According to harmonic phonons in HSE06 (as a correction to r²SCAN's), lithium peroxide (Li2O2) (space group Pnnm) (element: Li) has a root-mean-square displacement of Li along one axis at 0 K by HSE06 of 0.0825 Å and a root-mean-square displacement of Li along one axis at 298 K by HSE06 of 0.114 Å.